Q: What does DFT-PBEsol give for PdZrTiMg (space group Cmm2) (remark: doubtful: it relaxed to a cell whose proportions differ from the given one's by over 8%)?
A: The mean density of states in a window of roughly ±0.4 eV centred on EF is 0.698 states/eV per atom and the maximum zone-centre phonon frequency ω_max of the modelled cell is 270.2 1/cm.

Task: estimate the DFT-r2SCAN result for Mn6V3NbTa2 (space group Cmmm) (+3% biaxial strain in the (010) plane).
Answer: mean density of states in a window of roughly ±0.4 eV centred on EF 0.390 states/eV per atom, elastic strain energy 27.70 meV per atom and average in-plane stress (tensile positive) 10.73 GPa

Task: estimate the BEEF-vdW result for AlW2ZrC2 (space group P63/mmc).
Answer: mean density of states in a window of roughly ±0.4 eV centred on EF 0.459 states/eV per atom

Task: estimate the optPBE-vdW result for Y3PS2 (space group P-3m1).
Answer: mean density of states in a window of roughly ±0.4 eV centred on EF 0.391 states/eV per atom

Task: estimate the DFT (LDA) result for PdCu2Ir2 (space group C2/m).
Answer: mean density of states in a window of roughly ±0.4 eV centred on EF 0.744 states/eV per atom and mixing energy relative to Ir2Pd3 and Ir2Cu3 in the R-3m structure -39.44 meV per atom

Task: estimate the DFT-HSE06 result for GaFeCo2 (space group P4/mmm).
Answer: mean density of states in a window of roughly ±0.4 eV centred on EF 0.346 states/eV per atom, spin polarization near EF -37.25 % and largest on-site spin moment 3.200 μB

Task: estimate the rev-vdW-DF2 result for Pb3CdSn2Te6 (space group Amm2).
Answer: mean density of states in a window of roughly ±0.4 eV centred on EF 0.161 states/eV per atom

Task: estimate the PBEsol+SOC result for cubic Laves phase Co2Ta.
Answer: mean density of states in a window of roughly ±0.4 eV centred on EF 1.490 states/eV per atom, largest on-site spin moment 0.358 μB and maximum on-site orbital magnetic moment (absolute value) 0.028 μB

Task: estimate the DFT (LDA) result for Sn4AuPd (space group P4/mmm).
Answer: mean density of states in a window of roughly ±0.4 eV centred on EF 0.478 states/eV per atom

Task: estimate the OFR2 result for Ga2InSc6S3 (space group C2/m).
Answer: mean density of states in a window of roughly ±0.4 eV centred on EF 0.436 states/eV per atom and mixing energy relative to Sc2InS and Sc2GaS in the R-3m structure 20.58 meV per atom

Task: estimate the r2SCAN+rVV10 result for Pt2PdSe6 (space group R-3).
Answer: mean density of states in a window of roughly ±0.4 eV centred on EF 0.310 states/eV per atom, maximum zone-centre phonon frequency ω_max of the modelled cell 233.6 1/cm and mixing energy relative to PdSe2 and PtSe2 in the P-3m1 structure 4.932 meV per atom

Task: estimate the optB88-vdW result for ZnGeAs2 (space group C2).
Answer: mean density of states in a window of roughly ±0.4 eV centred on EF 0.124 states/eV per atom

Task: estimate the DFT-PBEsol result for ZnRu3SiGe (space group I4/mmm).
Answer: mean density of states in a window of roughly ±0.4 eV centred on EF 0.612 states/eV per atom

Q: What does AM05+SOC give for hexagonal TaB2?
A: The mean density of states in a window of roughly ±0.4 eV centred on EF is 0.331 states/eV per atom.

Task: estimate the DFT-PBEsol result for MnY2ZnMg2 (space group I4mm).
Answer: mean density of states in a window of roughly ±0.4 eV centred on EF 0.891 states/eV per atom, spin polarization near EF -19.96 %, maximum zone-centre phonon frequency ω_max of the modelled cell 291.3 1/cm and largest on-site spin moment 3.718 μB

Q: What does LDA (VWN) give for Pt5S3Se5Te2 (space group P3m1) (at 6 GPa)?
A: The mean density of states in a window of roughly ±0.4 eV centred on EF is 0.293 states/eV per atom.

Q: What does DFT (LDA) give for Si6CSn3Ge2 (space group C2)?
A: The mean density of states in a window of roughly ±0.4 eV centred on EF is 0.116 states/eV per atom.

Q: What does DFT (LDA) give for AgLiPdY3 (space group I4/mmm)?
A: The mean density of states in a window of roughly ±0.4 eV centred on EF is 0.871 states/eV per atom.

Task: estimate the DFT-HSE06 result for Bi3Ru5CoMn3 (space group Imm2).
Answer: mean density of states in a window of roughly ±0.4 eV centred on EF 0.322 states/eV per atom, spin polarization near EF 34.64 %, largest on-site spin moment 4.198 μB and mixing energy relative to MnRu2Bi and MnCo2Bi in the Fm-3m structure -14.19 meV per atom

Task: estimate the vdW-DF2 result for CoMn2CrTa2 (space group C2/m).
Answer: mean density of states in a window of roughly ±0.4 eV centred on EF 1.370 states/eV per atom and mixing energy relative to Ta2CrMn3 and Ta2CrCo3 in the R-3m structure -9.125 meV per atom

Q: What does WC give for Nb3Ir (space group Pm-3n)?
A: The mean density of states in a window of roughly ±0.4 eV centred on EF is 0.777 states/eV per atom.

Q: What does rVV10 give for CaPd2SiAs (space group Fmm2)?
A: The mean density of states in a window of roughly ±0.4 eV centred on EF is 0.469 states/eV per atom.

Q: What does DFT-r2SCAN give for WHfMo2S8 (space group P-6m2) (on the lattice of WTiMo2S8)?
A: The mean density of states in a window of roughly ±0.4 eV centred on EF is 0.096 states/eV per atom.

Task: estimate the optB88-vdW result for Al2ZrZn3Ir6 (space group Immm).
Answer: mean density of states in a window of roughly ±0.4 eV centred on EF 0.240 states/eV per atom